HISS run on self-trapped holes (a peroxide at charge +2) in amorphous In-Ga oxide (In:Ga = 1:5), Fermi level at the conduction band minimum, against the perfect film (remark: a learned potential made the glass; not checked against measurements, and a related check on crystals missed) finished: std. dev. across sites of the q = +2 formation energy at the top of the valence band = 0.34 eV
DD-PBE0 on HSE06 geometries run on cubic diamond (C), As(C)-C(i) complex, charge +2, spin 1/2, about Cs symmetry, nucleus: C with 4 C at 1.35 to 1.55 Å, 2.3 Å from the atom with the most spin finished: carbon-13 contact hyperfine coupling = 34.3 MHz, dipolar ¹³C hyperfine coupling constant T (A∥ = a_iso + 2T) = 3.53 MHz, Voronoi spin population of the atom = 0.022 electrons
rev-vdW-DF2 run on SiHCl3* → SiCl3* + H* on the Si-terminated tetragonal MoSi2(112) surface with 1.8 C6H6/nm² preadsorbed, surface cell area 1.65 nm² (remark: this method missed its lab check on clean surfaces' barriers; only an estimate, as no saddle converged) finished: activation barrier relative to the adsorbed reactant = 0.50 eV
r2SCAN+rVV10 on rev-vdW-DF2 geometries run on bare α-Al2O3(1-102), ordered monolayer of the alcohol C18H38O (R-OH → RO* + H*, R = octadecyl, H* on a surface anion), 2.74 molecules per nm², 2 per cell (remark: this kind of calculation missed its lab check; such changes were mostly too negative) finished: work function shift ΔΦ on coating (vacuum-level step, excluding band bending) = -0.57 eV
HSE06 run on fluorite CaF2, vacancy-assisted diffusion of substitutional Ga on Ca sites, path: the lowest for long-range travel, charge -1 (remark: a rival form or path lies close; not checked against measurements) finished: migration volume (positive if pressure raises the barrier) = 8.9 Å3, biaxial strain sensitivity of the activation energy for migration, (001) plane, tension positive, signed minimum over orientations = -116 meV/%, biaxial strain sensitivity of the activation energy for migration, (001) plane, tension positive, signed maximum over orientations = 24 meV/%, (∂Em/∂ε)_min over orientations, uniaxial stress along [110], tension positive = -90 meV/%, maximum strain derivative of the migration barrier over orientations, uniaxial stress along [110] (tensile strain positive) = 103 meV/%
HSE06 at r2SCAN's lattice run on β-Si3N4, P(Si)-Ti(Si) complex, charge -2, C1 symmetry, local vibrational mode: the only one found about its light atoms, mostly of atoms other than the defect's P, in a phonon gap (remark: its lab check passed, but had no case like this) finished: mode frequency (harmonic) = 807 cm-1
RPBE on r2SCAN geometries run on Ti2CN (I4_1/amd), Mn(Ti), atomically ordered alloy (remark: not checked against measurements) finished: dissolution energy of Mn with elemental bulk Mn and Ti as reference states = 3.08 eV
PBEsol ΔSCF on r2SCAN+rVV10 geometries run on Ir(111), with a quarter layer of O in fcc hollows (2×2), N atom (bonded to 2 C and Ta; N-C 1.40 to 1.46 Å, N-Ta 2.07 Å; one of 3 alike) of intact adsorbed Ta(NMe2)5, coverage 0.98 per nm² (remark: not checked against measurements; at best metastable, as a reacted form is lower) finished: core-level N 1s binding-energy shift (relative to N bonded to 2 C and Ta in gaseous Ta(NMe2)5, a mean over 3 such atoms, after adding the adsorbate-free surface's work function) = 0.55 eV